## Ca₂Pd₃AuSb₄ (P-4m2, No. 115)
r2SCAN results
absorption of a small sphere in water (400 to 700 nm): 23 μm²/μm³
absorption of a small sphere in water (700 to 1350 nm): 6.8 μm²/μm³

## Ba₂Cr₂OSe₂F₂ (I4/mmm, No. 139)
r2SCAN results
absorption of a small sphere in water (400 to 700 nm): 5.4 μm²/μm³
absorption of a small sphere in water (700 to 1350 nm): 0.28 μm²/μm³

## ScCu₈ (I4/mmm, No. 139)
r2SCAN results
absorption of a small sphere in water (400 to 700 nm): 21 μm²/μm³
absorption of a small sphere in water (700 to 1350 nm): 3.8 μm²/μm³

## Sr₂SbAs₂ (P4/mbm, No. 127)
r2SCAN+rVV10 results
absorption of a small sphere in water (400 to 700 nm): 16 μm²/μm³
absorption of a small sphere in water (700 to 1350 nm): 11 μm²/μm³

## Ta3Mo2 (I4/mmm)
r2SCAN results
absorption of a small sphere in water (400 to 700 nm): 12 μm²/μm³
absorption of a small sphere in water (700 to 1350 nm): 5.2 μm²/μm³

## Sr2Pd6Ge (Fm-3m)
r2SCAN results
absorption of a small sphere in water (400 to 700 nm): 21 μm²/μm³
absorption of a small sphere in water (700 to 1350 nm): 6.5 μm²/μm³

## Ti₃WMn₂ (P4/mmm, No. 123)
r2SCAN results
absorption of a small sphere in water (400 to 700 nm): 14 μm²/μm³
absorption of a small sphere in water (700 to 1350 nm): 5.2 μm²/μm³

## Ca₂IrPtSn₄ (Amm2, No. 38)
r2SCAN results
absorption of a small sphere in water (400 to 700 nm): 15 μm²/μm³
absorption of a small sphere in water (700 to 1350 nm): 6.9 μm²/μm³

## MgAgGa4 (F-43m)
r2SCAN results
absorption of a small sphere in water (400 to 700 nm): 6.8 μm²/μm³
absorption of a small sphere in water (700 to 1350 nm): 1.1 μm²/μm³

## LaInGe2 (P42mc)
r2SCAN results
absorption of a small sphere in water (400 to 700 nm): 10 μm²/μm³
absorption of a small sphere in water (700 to 1350 nm): 3.7 μm²/μm³

## Ac2Al3Si (Pmm2)
r2SCAN results
absorption of a small sphere in water (400 to 700 nm): 14 μm²/μm³
absorption of a small sphere in water (700 to 1350 nm): 4.0 μm²/μm³

## YHf₂Zr₃N₆ (C2/m, No. 12)
r2SCAN results
absorption of a small sphere in water (400 to 700 nm): 61 μm²/μm³
absorption of a small sphere in water (700 to 1350 nm): 1.2 μm²/μm³